DFT results

When the complex formed by a substitutional In impurity and a substitutional S impurity (In_{Si}–S_{Si}) in c-Si (charge 0, spin 1/2, about C3v symmetry, nucleus: Si with 4 Si at 2.35 to 2.36 Å, 5.86 Å from the atom with the most spin, mean of 3 alike) is calculated with r²SCAN on HSE06 geometries (remark: probably depends on the cell's size; the isotropic part lacks core polarization), the isotropic ²⁹Si hyperfine coupling a is -16.3 MHz and the axial ²⁹Si hyperfine coupling b (A∥ = a + 2b) is -0.31 MHz.